First-principles data

crystal  case  theory  remark  result
the gas-phase reaction ScCl2(hmds) → ScCl2 + hmds  hmds: bis(trimethylsilyl)amido  r2SCAN-D4//PBE0-D3(BJ)  not checked against measurements  bond dissociation enthalpy at 298 K 476.1 kJ/mol
monoclinic HfO₂ (P21/c) (011) surface  with water at a chemical potential of -1.0 eV from a free molecule's energy at 0 K, lowest termination found  r2SCAN+rVV10  this method missed its lab check  surface energy 1.11 J/m²
amorphous multicomponent oxide with In, Ga and Zn cations in a mole ratio of 3:1:2  In atom (neighbours O at 2.07, 2.10, 2.14 and 2.22 Å; nearest metal Zn at 3.23 Å; 2.11 Å from the defect) at an O vacancy (charge +1; the missing O was bonded to 2 In and 1 Ga; nearest metals Ga at 1.7 Å, In at 2.1 Å, In at 2.4 Å, Ga at 3.4 Å and Zn at 3.5 Å)  LAK on r2SCAN geometries  a learned potential made the glass; this form is never the stable one in HSE06  net s spin on the atom (in its PAW sphere) 0.027 electrons; net p spin on the atom (in its PAW sphere) 0.020 electrons; net d spin on the atom (in its PAW sphere) 0.005 electrons
the gas-phase ion-pair formation e⁻ + Se(OH)(OMe) → Se(OMe)⁺ + OH⁻ + e⁻  -  PBE0-D3(BJ)//ωB97X-D3(BJ)  not checked against measurements  thermochemical threshold energy at 0 K 9.91 eV